Computed values

At the HSE06 on r²SCAN geometries level, an O atom (bonded to 1 In, 1 Ga and 2 Zn; 3.84 Å from the defect) at interstitial H (charge -1; as a hydroxyl; nearest metals Zn at 2.3 Å, Ga at 2.5 Å, Zn at 2.8 Å, Ga at 2.9 Å and Ga at 3.2 Å) in a-InGaZnO4 (remark: such values missed their lab check; a learned potential made the glass; it may ionize in a larger cell; metals trap two of the electrons, and in HSE06 such forms are almost never as stable as charge +1; includes a lasting rearrangement of the glass) shows a C_Q (e²qQ/h) of ¹⁷O of -1.92 MHz.